DFT results

According to HSE06+D3, P substituting for O (1-fold site) in SeO2 (P212121) (1 in 16) has a computed largest spacing between adjacent energy levels near the Fermi level of 2.244 eV, a computed highest occupied to lowest unoccupied eigenvalue gap of 2.244 eV, a net spin magnetic moment per cell of 1 Bohr magnetons and a largest local spin magnetic moment μ_spin of 0.398 Bohr magnetons. At the rev-vdW-DF2 level, CuGeNO (No. 26) (remark: doubtful) shows a hole conductivity effective mass (directional harmonic mean) of 1.055 m₀. According to LDA, a (110) slab of Mn4TaHf3 (No. 123) (d_slab = 10.9 Å) has an electronic density of states near the Fermi level (within about 0.2 eV) of 1.172 states/eV per atom, a spin polarization near the Fermi level of -34.85 % and a largest local spin magnetic moment μ_spin of 2.115 Bohr magnetons. According to optB88-vdW, PtSn2S6 (No. 12) has a computed energy gap of 1.28 eV. At the HSE level, a 2D sheet of germanium monosulfide (remark: doubtful) shows an ionization energy of 7.08 eV. At the r²SCAN level, a (100) slab of HgPb2S3 (No. 12) (d_slab = 18.0 Å) shows an ionization energy of 4.66 eV. According to r²SCAN, a neutral In monovacancy (site 1 of 2) in SnIn3Pd12 (No. 123) (32-atom host supercell, chemical potentials taken from the elemental phases) has a defect formation energy of 3.41 eV. According to vdW-DF-C09, a (11-20) slab of Ni2ZrLaGe2 (No. 164) (d_slab = 4.2 Å) (remark: doubtful: it includes the strain energy of another functional's geometry) has a surface energy γ of 1.90 J/m^2. According to r²SCAN, B substituting for C (next to 3 Ta and 3 Zr) in Zr2Ta2WC5 (C2/m) (1 in 15) has an electronic density of states near the Fermi level (within about 0.4 eV) of 0.258 states/eV per atom. At the GGA-PBEsol level, the (10-10) surface of Pb2CdSe3 (P-3m1) (3.6 Å film) shows an electron affinity (EA) of 3.99 eV. At the HSE12 level, Ga2MgSiAs4 (No. 121) shows a computed min. direct gap of 1.845 eV. At the SG4 level, a (010) slab of Zn2Ir3Y3Mg (No. 38) (d_slab = 6.1 Å) shows a work function φ of 2.97 eV. According to MS0, TaRb3S2Se2 (No. 42) has an average volume per atom of 35.5 Å³ per atom. According to HSE06+D3, a 2D sheet of GaInTe2 (No. 164) (layer count 3) has a computed energy gap of 1.37 eV. At the r²SCAN level, Cl replacing Se in PdY2Se (No. 166) (sublattice concentration 1/7) shows a substitution energy of 0.41 eV. According to r²SCAN, Pt replacing Ir in IrRb3O4 (No. 139) (sublattice concentration 1/4) has a lattice parameter a of 6.551 angstrom, a cell length c of 7.394 angstrom, an average distance from the impurity site to the 4 nearest atoms of 1.883 angstrom and a relative change in volume per atom of 0.063 %. At the LDA level, a neutral Te-on-Mo antisite (site 2 of 3) in TaMo3Se7Te (P3m1) (36-atom cell) shows an electronic density of states near the Fermi level (within about 0.4 eV) of 0.331 states/eV per atom. At the HSE level, a (100) slab of Ga2ZnTi5 (No. 139) (d_slab = 7.9 Å) shows an electronic density of states near the Fermi level (within about 0.2 eV) of 0.665 states/eV per atom. According to HSE, AlTi6As2 (No. 157) has an electronic density of states near the Fermi level (within about 0.4 eV) of 0.342 states/eV per atom. At the GGA-PBEsol level, Al replacing Sn (site 3 of 3) in Sn3Bi2As6 (No. 8) (sublattice concentration 1/9) shows a lattice parameter a of 7.055 angstrom, a length of lattice vector b of 4.071 angstrom, a cell length c of 18.63 angstrom, an average distance from the impurity site to the 6 nearest atoms of 2.729 angstrom and a relative change in volume per atom of -1.670 %. According to HSE, Hf substituting for Ca in Ca2Ni3GaSi4 (P-4m2) (1 in 8) has a substitution energy of -0.60 eV. According to GGA-PBEsol, a (10-10)-oriented slab of Bi2Ti6P (thickness ≈ 12 Å, indices referred to the ordered cell, Zr substituted for the outermost Ti) has a work function φ of 3.84 eV. At the sX-LDA level, Cr replacing Si in pyrite-type SiN2 (sublattice concentration 1/16) (remark: doubtful) shows a computed largest spacing between adjacent energy levels near the Fermi level of 4.239 eV. At the MACE-MPA-0 (machine-learned potential) level, Cu replacing Si in ringwoodite (magnesium orthosilicate) (sublattice concentration 1/8) shows a substitution energy of 8.73 eV.